Task: estimate the r²SCAN result for CaCu9Ga4 in I4/mcm.
Answer: bulk modulus B<sub>0</sub> 117 GPa

Task: estimate the r2SCAN+rVV10 result for Ni6Zn2B in Fm-3m.
Answer: bulk modulus B<sub>0</sub> 204 GPa

Task: estimate the r²SCAN result for Cl<sub>2</sub>Li<sub>4</sub>O in I4/mmm.
Answer: bulk modulus B<sub>0</sub> 44 GPa

Q: What does r2SCAN+rVV10 give for Pd<sub>2</sub>Bi<sub>3</sub>Te (palladium bismuth telluride) in P-3m1?
A: The bulk modulus B<sub>0</sub> is 53 GPa.

Task: estimate the r2SCAN+rVV10 result for In2CuAsTe2 in Imm2.
Answer: bulk modulus B<sub>0</sub> 51 GPa

Q: What does r²SCAN give for Eu2CoAl4Si2 in I4/mmm?
A: The bulk modulus B<sub>0</sub> is 72 GPa.

Task: estimate the r²SCAN result for SiTa<sub>4</sub>Te<sub>4</sub> in Pbam.
Answer: bulk modulus B<sub>0</sub> 21 GPa

Task: estimate the r²SCAN result for Fe3GaGe2 in P6/mmm.
Answer: bulk modulus B<sub>0</sub> 127 GPa